DFT results

MgPt2Ga (P63/mmc), neutral native Pt interstitial, supercell size: 32 atoms, reference: pure elements by DFT (PBEsol) => defect formation energy -0.9 eV
Pb2SnSSe2 (P-3m1), (11-20) surface, 6.3 Å film by DFT (PBEsol) => WF 4.1 eV
(001)-oriented MgHf2S4 surface (C2/m), 11.0 Å thick film by DFT (r2SCAN) => WF 4.8 eV
(100)-oriented CaFeIrP2 surface (I-4m2), 3.9 Å thick film by DFT (PBEsol) (remark: doubtful: the cells may differ in a second way, such as a distortion that only some of them made, so their differences needn't come from the stated change) => surface energy per unit area 1.7 J m⁻²
Y2S3 (Pnma), substitutional As impurity at the S site (5-fold site), 8.33% As doping by DFT (PBEsol) => calculated electronic gap between occupied and empty levels 0.000 eV
Hf4NbC2N3 (Cm) by DFT (r2SCAN) => electronic density of states near the Fermi level (within about 0.2 eV) 0.272 states/eV per atom
Mg2Cd2HgTe5 (C2), neutral Mg vacancy, supercell size: 30 atoms, reference: pure elements by optB88-vdW (remark: doubtful: it includes the strain energy of another functional's geometry) => defect formation energy 3.1 eV
NaLiPo (P4/nmm), substitutional Zn impurity at the Li site, site fraction 1/8 by optB88-vdW (remark: doubtful: it includes the strain energy of another functional's geometry) => energy of substitution 2.1 eV